Simulation summary

Within r²SCAN+rVV10, MoWReO9 (P3m1, trigonal) (remark: doubtful: the cell and its end members may not have kept one structure) is found to have an energy of mixing from W2MoO9 and Re2MoO9 in the P-3m1 structure of -0.247 meV/atom.